BeSeO4 (I-4) by MACE-MPA-0 (machine-learned potential) => lowest optical phonon at the zone centre (negative if imaginary) 168.0 cm⁻¹
3R graphite (C), -2.4% biaxial strain in the (0001) plane, other dimensions held by LDA => energy relative to the unstrained cell 43.36 meV/atom, mean in-plane stress, positive in tension -35.22 GPa